gas-phase dissociation SeEtCl → SeEt + Cl | CCSD(T)//ωB97X-D3(BJ) (remark: not checked against measurements) | BDE(0 K): 2.65 eV
CO2_ads → CO_ads + O_ads on silicon-terminated NbSi2(10-12) | rev-vdW-DF2 (remark: this method missed its lab check; the surface itself rearranges) | intrinsic activation energy of the surface step, from the adsorbed reactant: 0.15 eV
a-InGaZnO4 (cooling rate 270 K/ps), O atom (bonded to 2 Ga and 1 Zn; 3.57 Å from the defect) at an O vacancy (charge +2; the missing O was bonded to 1 In and 2 Zn; nearest metals Zn at 1.9 Å, Zn at 2.3 Å, In at 2.4 Å, Zn at 3.3 Å and In at 3.3 Å) | LAK on r2SCAN geometries (remark: such values missed their lab check; a learned potential made the glass) | ¹⁷O C_Q: 4.30 MHz
gas-phase abstraction Ru(EtCp)(dmpd) + CH3 → Ru(cyclo[C(CH2CH2)CHCHCHCH])(dmpd) + CH4, dmpd: 2,4-dimethylpentadienyl | transition-state theory with Eckart tunneling on ωB97M-V//ωB97X-D3(BJ) (remark: not checked against measurements) | log10 of the reaction efficiency k/k_coll at 100 °C in the high-pressure limit: -11.4 | log10 of the reaction efficiency k/k_coll at 200 °C in the high-pressure limit: -10.0 | log10 of the reaction efficiency k/k_coll at 300 °C in the high-pressure limit: -9.1 | log10 of the reaction efficiency k/k_coll at 400 °C in the high-pressure limit: -8.4
a free-standing (100) film of 6 cation layers cut from polar orthorhombic (Pca21) Hf0.5Zr0.5O2, polar axis c, Hf and Zr in alternate planes, 1×2 cell, bare, doped with 2 Gd for Hf and 1 O vacancy per 51 Å² cell, dopants in the second cation layer at the face with the lower vacuum level before doping | one-shot HSE06 on r2SCAN+rVV10 orbitals and geometries (remark: the same calculation in r2SCAN+rVV10 missed its lab check; the doped film is only metastable; the doped film is only metastable with the dopants in the middle) | segregation energy relative to the film center (negative if favorable): -0.048 eV per Gd
wurtzite BeO (P63mc), Ga on Be's site, charge +1, no free-carrier scattering, 1e20 defects/cm³, 300 K, relaxation-time approximation | HSE06 (partly with r2SCAN force constants) + T-matrix and Boltzmann transport (remark: the same calculation in r2SCAN missed its lab check on dopants that give free carriers; the defect's scattering is probably a little low) | frequency up to which the spectral thermal conductivity integrates to 50% of κ_lat: 11 THz | phonon mean free path at 50% cumulative thermal conductivity: 45 nm
gas-phase dissociative electron attachment e⁻ + WF6(NMe3) → WF5(NMe3) + F⁻ | r2SCAN-D4//ωB97X-D3(BJ) (remark: not checked against measurements) | thermochemical onset at 0 K: 0.93 eV
Si-O acid hydrolysis of Si(OCH2CH3)3-OCH2CH3 by H3O⁺(aq), with 3 extra explicit water molecules and 1 M etchant, via an associative route | r2SCAN-D4/SMD//B3LYP-D4 (remark: this method missed its lab check; probably too high, as the hydronium must stay beside the bond) | overall free-energy barrier ΔG‡ (25 °C, largest climb from the reactants or any earlier minimum): 81.1 kJ mol⁻¹ | per-bond log10 TST rate (rate in s⁻¹) for 1 M etchant at T = 25 °C: -1.4